Calculated properties

Within r²SCAN ΔSCF on r²SCAN+rVV10 geometries, a P atom (in Cl2P; bonded to 2 Cl, and to Ge of the surface) of reacted PCl3 (split into Cl2P (on Ge) and Cl (on Ge)) on clean Ge(100)-p(2×2) with buckled dimers (areal coverage of 0.78 per square nanometer) (remark: not checked against measurements; other products may be lower; less sure, as electrons probably drifted into a level that the hole pulls down) is found to have a P 2p3/2 binding energy shift relative to P bonded to 3 Cl in gas-phase PCl₃ of -3.77 eV and a final-state contribution to the P 2p3/2 core-level shift relative to P bonded to 3 Cl in gas-phase PCl₃ of -2.71 eV. Within r²SCAN ΔSCF on r²SCAN+rVV10 geometries, a P atom (bonded to 3 O and C) of intact adsorbed BuPO3H2 on a-Al₂O₃ functionalized with OH at 7.2 groups/nm² (areal coverage of 0.45 per square nanometer) (remark: not checked against measurements; one small patch, and a learned potential made the glass; the surface is metastable, as it has a lower form) is found to have a core-level P 2p3/2 binding-energy shift (relative to P bonded to 3 O and C in gaseous BuPO3H2) of -0.06 eV, an initial-state part of the P 2p3/2 shift (relative to P bonded to 3 O and C in gaseous BuPO3H2) of 0.87 eV and a final-state (screening) part of the P 2p3/2 shift (relative to P bonded to 3 O and C in gaseous BuPO3H2) of -0.93 eV.